* wurtzite AlN co-doped with Mg (8.33% of cation sites) and Hf (8.33% of cation sites), (0001) film, +2% biaxial strain, one Al40Mg4Hf4N48 SQS, single-domain: r²SCAN+rVV10 (remark: not checked against measurements) elastic modulus C11 328 GPa, elastic modulus C12 119 GPa, elastic modulus C13 114 GPa, elastic modulus C33 246 GPa, elastic modulus C44 119 GPa
* amorphous Ga-Zn-O with Ga:Zn = 2:1, O atom (bonded to 3 Ga at 1.83 to 1.98 Å) (the higher in coupling of 2 such), sample 2, generated by quenching, no defect introduced: HSE06 on r²SCAN geometries (remark: such values missed their lab check; a learned potential made the glass) ¹⁷O C_Q 6.02 MHz